Computed values

| Formula | Symmetry | System | Method | Result |
|---|---|---|---|---|
| orthorhombic Ti2N2S | #36 | +1% axial strain in the [001] direction | r²SCAN | E_strain 0.482 meV per atom; σ (uniaxial, tension positive) 0.872 GPa |
| rhombohedral MgAlInSiO6 | #146 | - | r2SCAN+rVV10 | cell volume per atom 9.5 Å³/atom |